With HSE06+D3(BJ), we obtain for interstitial H near the interface of amorphous SiO2 on monolayer MoS2 (0.4 Å into the monolayer MoS2 from interface 1, bonded to 1 O at charge +1, bonded to 1 S at charge -1) (remark: one site in one model; a metastable level; includes a wider rearrangement of the stack; its depth differs with its charge; this method missed its lab check; includes rebonding) a vertical level above valence band of monolayer MoS2 (charge 0 to +1) of 0.58 eV, a relaxation energy after the vertical transition (charge 0 to +1) of 1.24 eV and a mass-weighted displacement ΔQ between the charge states (+1/0) of 5.1 amu^½ Å.